Simulation summary

* PbMg2H6 [P4/mmm, #123]: DFT-HSE06 calculated band gap 2.08 eV
* calcium monophosphide [P-62m, #189]: HSE03+SOC calculated band gap 0.81 eV
* BeZnTe2 [I-42d, #122]: r²SCAN+D4 calculated band gap 2.38 eV
* Cu2InGaSe3S [Cm]: DFT (LDA) calculated band gap 0.00 eV